Calculated properties

Li2SrTa2O7 in Cmcm, No. 63, at 300 kelvin; DFT (r2SCAN); median speed (heat carriers along the best direction): 2.4 km/s; median lifetime (heat carriers along the best direction): 3.8 ps
indium(II) telluride in R3m, No. 160, holes; HSE06 + SOC; highest power factor over relaxation time (300 K): 3.2 ×10¹⁰ W/(m K² s); highest power factor over relaxation time (600 K): 8.5 ×10¹⁰ W/(m K² s); highest power factor over relaxation time (900 K): 15 ×10¹⁰ W/(m K² s)
Ba5TeS4 in C2/m, No. 12, holes; HSE06 + SOC; Seebeck coefficient at 600 K (doping 1e+18 per cm³): 621 μV/K; Seebeck coefficient at 600 K (doping 1e+19 per cm³): 424 μV/K; Seebeck coefficient at 600 K (doping 1e+20 per cm³): 232 μV/K; Seebeck coefficient at 600 K (doping 1e+21 per cm³): 58 μV/K
NbO(AsO4) in P4/n, No. 85, holes; r2SCAN + SOC; highest power factor over relaxation time (300 K): 27 ×10¹⁰ W/(m K² s); highest power factor over relaxation time (600 K): 44 ×10¹⁰ W/(m K² s); highest power factor over relaxation time (900 K): 51 ×10¹⁰ W/(m K² s)
Sr6YMn(BO3)6 in P-1; hybrid DFT (HSE06); electronic permittivity: 3.08; refractive index: 1.75; birefringence: 0.063; reflectance below the gap: 0.075; electronic polarisability: 38.5 Å³ per formula unit
Rb2LiPO4 in Cmc21, No. 36; DFT (r2SCAN); nearest neighbours (P–O): 1.54 Å; nearest neighbours (Li–O): 1.88 Å; nearest neighbours (Rb–O): 2.85 Å
CdC10N2H8I2 in Cmmm, No. 65, electrons in the conduction band; HSE06 + SOC; highest power factor over relaxation time (300 K): 5.2 ×10¹⁰ W/(m K² s); highest power factor over relaxation time (600 K): 7.7 ×10¹⁰ W/(m K² s); highest power factor over relaxation time (900 K): 8.7 ×10¹⁰ W/(m K² s)
SrCa(O2)2 in C2/m, No. 12; DFT (r2SCAN) (remark: has imaginary modes); most imaginary phonon frequency: -62 cm-1; highest phonon frequency: 926 cm-1
mercuric sulfide in P63/m, No. 176, holes; r2SCAN + SOC (remark: The undoped crystal's own electrons and holes change the coefficient by 10 μV/K or more up to 10¹⁸ per cm³ at 300 K, up to 10¹⁹ at 600 K and up to 10²⁰ at 900 K, and the second set's often at heavier doping and lower temperature too. Those values, of which some even have their sign reversed, hang on the gap, and on giving electrons and holes the same relaxation time. r2SCAN usually makes a gap too narrow. HSE06 gives these bands a gap of 0.67 eV); Seebeck coefficient at 600 K (doping 1e+18 per cm³): -16 μV/K; Seebeck coefficient at 600 K (doping 1e+19 per cm³): 166 μV/K; Seebeck coefficient at 600 K (doping 1e+20 per cm³): 127 μV/K; Seebeck coefficient at 600 K (doping 1e+21 per cm³): 26 μV/K
Ba(OH)2·H2O in Pmc21, No. 26; r2SCAN+rVV10 (remark: without LO-TO splitting); highest zone-center phonon frequency: 3761 cm-1
Rb2SnAs2 in Ibam, No. 72; r2SCAN and r2SCAN+rVV10; electronic permittivity: 5.83; ionic permittivity: 4.62; refractive index: 2.41; birefringence: 0.572; reflectance below the gap: 0.172; electronic polarisability: 26.4 Å³ per formula unit
Ruddlesden–Popper Sr4Ru3O10 in Cmce, No. 64; DFT (r2SCAN); vibrational free energy (50 K): 55 meV/atom; vibrational free energy (100 K): 53 meV/atom; vibrational free energy (200 K): 42 meV/atom; vibrational free energy (298 K): 22 meV/atom; vibrational free energy (600 K): -77 meV/atom; vibrational free energy (1000 K): -265 meV/atom
BaAu2S2 in I41/amd, No. 141, holes; HSE06 + SOC; Seebeck coefficient at 900 K (doping 1e+18 per cm³): 706 μV/K; Seebeck coefficient at 900 K (doping 1e+19 per cm³): 508 μV/K; Seebeck coefficient at 900 K (doping 1e+20 per cm³): 312 μV/K; Seebeck coefficient at 900 K (doping 1e+21 per cm³): 130 μV/K
barium phosphinate in Ccce, No. 68, electrons in the conduction band; r2SCAN + SOC; Seebeck coefficient at 300 K (doping 1e+18 per cm³): -460 μV/K; Seebeck coefficient at 300 K (doping 1e+19 per cm³): -266 μV/K; Seebeck coefficient at 300 K (doping 1e+20 per cm³): -103 μV/K; Seebeck coefficient at 300 K (doping 1e+21 per cm³): -31 μV/K
InAlN2 in I-42d, No. 122; DFT (r2SCAN); highest mode slope: 6.6 cm-1/GPa; highest mode Gruneisen parameter: 1.62; least Gruneisen parameter of modes from 50 cm-1: 0.1; bulk modulus: 174 GPa
Ag2CuPO4 in P1, No. 1; DFT (r2SCAN); mean on site force constant (Ag): 57 N/m; mean on site force constant (Cu): 153 N/m; mean on site force constant (P): 896 N/m; mean on site force constant (O): 306 N/m
Ba5Al5Sn in P-6m2, No. 187; PBEsol + SOC; resistivity rise at 300 K: 0.35 % per K; resistivity at 77 K: 16 μΩ cm; resistivity of 8nm wire along best of three axes at 300 K: 100 μΩ cm; current weighted mean free path at 300 K: 6.0 nm; Drude lifetime at 300 K: 11 fs; electronic thermal conductivity by Wiedemann Franz at 300 K: 8.5 W/(m K)
In2TeS5 in P1, No. 1; r2SCAN+rVV10 and r2SCAN; largest longitudinal e: 1.11 C/m²; largest longitudinal g: 311 mV m/N; largest thickness coupling k2: 10.9 %; largest shear thickness coupling k2: 17.7 %; largest clamped film e31f: 0.84 C/m²; largest harvesting figure: 3.8 GPa
SrAg2GeSeS3 in P1, No. 1; r2SCAN + SOC (remark: The undoped crystal's own electrons and holes change the coefficient by 10 μV/K or more up to 10¹⁸ per cm³ at 900 K, and the second set's often at heavier doping and lower temperature too. Those values hang on the gap, and on giving electrons and holes the same relaxation time. r2SCAN usually makes a gap too narrow. HSE06 gives these bands a gap of 1.25 eV); undoped conductivity over relaxation time (best conducting, 600 K): 0.0035 ×10¹⁸ per Ω m s; undoped conductivity over relaxation time (best conducting, 900 K): 0.067 ×10¹⁸ per Ω m s; undoped conductivity over relaxation time (second, 600 K): 0.0027 ×10¹⁸ per Ω m s; undoped conductivity over relaxation time (second, 900 K): 0.052 ×10¹⁸ per Ω m s; undoped conductivity over relaxation time (third, 600 K): 0.0016 ×10¹⁸ per Ω m s; undoped conductivity over relaxation time (third, 900 K): 0.031 ×10¹⁸ per Ω m s
Ba7Cl2F12 in P-6, No. 174, holes; r2SCAN + SOC (remark: The holes are so heavy that they may hop rather than move in bands, which the calculation assumes); highest power factor over relaxation time (300 K): 3.1 ×10¹⁰ W/(m K² s); highest power factor over relaxation time (600 K): 3.3 ×10¹⁰ W/(m K² s); highest power factor over relaxation time (900 K): 3.6 ×10¹⁰ W/(m K² s)
diindium pentatelluride in I4/m, No. 87; r2SCAN+rVV10; energy above hull: 0.0 meV/atom; cohesive energy: 2.85 eV/atom; density: 5.97 g/cm³; formation energy with spin-orbit coupling: -0.305 eV/atom; vs lab value: In2Te5 (phase not stated): formation enthalpy -175.3 kJ/mol (298.15 K)
MnV(PO4)2F2 in P-1, No. 2, at 300 kelvin; r2SCAN+U; lattice thermal conductivity within one 100 nm grain (a): 5.6 W/(m K); lattice thermal conductivity within one 100 nm grain (b): 4.8 W/(m K); lattice thermal conductivity within one 100 nm grain (c): 4.9 W/(m K)
La2FeGeO6 in P-1, No. 2, at 300 kelvin; r2SCAN+U; lattice thermal conductivity within one 100 nm grain (a): 2.3 W/(m K); lattice thermal conductivity within one 100 nm grain (b): 2.2 W/(m K); lattice thermal conductivity within one 100 nm grain (c): 2.0 W/(m K)
KMnP in P4/nmm, No. 129, at 600 kelvin; DFT (r2SCAN); median free path (heat carriers): 22 nm; median speed (heat carriers): 2.8 km/s; median lifetime (heat carriers): 7.3 ps